Simulation summary

According to r2SCAN, Cu2AlGeS4 [I-42m, tetragonal] has an Al quadrupolar coupling constant C_Q (absolute value) of 1.40 MHz, a highest zero-field quadrupole resonance frequency of the Al nuclei of 0.420 MHz, a germanium electric field gradient (V_zz) of 2.62 ×10²¹ V/m², a η of the EFG at Ge of 0.00, a Ge quadrupolar coupling constant C_Q (absolute value) of 12.4 MHz and a highest zero-field quadrupole resonance frequency of the Ge nuclei of 2.07 MHz.
At the r2SCAN level, La3Sc4Ga4 [Immm, orthorhombic] shows a ρ × λ (worst axis) of 61.1 ×10⁻¹⁶ Ω m² and a transport spin polarization P_t of 29 %.
According to r²SCAN+U, Sr2Ni(SeO3)3 [P-1, triclinic] has an electron effective mass m* of 6.40 mₑ.
At the r2SCAN level, Ca2Pd4Zn5 [Fmmm] shows a C_abs/V of a small sphere in water (400–700 nm) of 26 μm²/μm³ and a C_abs/V of a small sphere in water (700–1350 nm) of 3.9 μm²/μm³.
At the r²SCAN+rVV10 level, Pb2InI5 [I4/mcm, tetragonal] shows an E_hull of 16 meV per atom, an energy of cohesion of 2.68 eV atom⁻¹, a ρ of 6.53 g/cm3 and a formation energy with SOC of -0.592 eV atom⁻¹.
According to r2SCAN, ScPtGaGe [Cmc21] has an average volume per atom of 16.9 Å³ per atom.
According to r2SCAN, ScHfPSe [R3m] has an average volume per atom of 19.3 Å³ per atom.
At the r2SCAN level, La2Sc3 [R-3m, rhombohedral] shows a lanthanum electric field gradient (V_zz) of -5.37 ×10²¹ V/m², a η of the EFG at La of 0.00, a La quadrupolar coupling constant C_Q (absolute value) of 26.8 MHz and a highest zero-field quadrupole resonance frequency of the La nuclei of 5.74 MHz.